1. zinc-blende Ge<sub>0.5</sub>Si<sub>0.5</sub>, substitutional B on the Si site (B<sub>Si</sub>), ordered host, defect in charge state -1: r²SCAN B–Ge distance to the 4 nearest Ge neighbors 2.15 Å, B–Ge stretching force constant for the 4 nearest Ge neighbors 6.0 eV/Å²